Computed values

crystal & case & theory & remark & BE(Zn 2p3/2) relative to E$_{vac}$ of the surface prior to adsorption (single-line experimental calibration) [eV] \\
\hline
clean amorphous InGaZnO$_{4}$ surface & surface Zn atom (bonded to 3 O, and to As of the adsorbate; 1.6 Å below the adsorbate-free surface's top heavy atom) beside intact adsorbed AsH3, surface coverage 0.86 nm⁻² & PBEsol ΔSCF on r²SCAN+rVV10 geometries & its lab check passed, but had no case like this; one small patch, and a learned potential made the glass; its calibration, in a metal, may not carry over & 1027.56 \\
hydroxylated wurtzite ZnO(0001), with 5.6 bridging OH per nm² & surface Zn atom (bonded to 3 O, and to O of the adsorbate; 1.3 Å below the adsorbate-free surface's top heavy atom; Zn-O 1.96 to 1.98 Å, Zn-adsorbate O 2.06 Å) beside intact adsorbed acetic acid, coverage 0.92 per nm² & PBEsol ΔSCF on r²SCAN+rVV10 geometries & the slab has an unscreened polarization field; the slab's own field lowers the top's lines by roughly 0.2 eV against the substrate's; its calibration, in a metal, may not carry over; at best metastable, as a reacted form is lower; a bond of the surface opens & 1024.44 \\